GaP, complex of a Mg substitutional on Ga and an O substitutional on P, charge -1, spin 1/2, about Cs symmetry, nucleus: P with 4 Ga at 2.36 to 2.38 Å, 2.38 Å from the atom with the most spin; HSE06 (remark: the isotropic part lacks core polarization); principal ³¹P hyperfine value (smallest in size) 46.3 MHz; principal ³¹P hyperfine value (middle in size) 49.4 MHz; principal ³¹P hyperfine value (largest in size) 80.8 MHz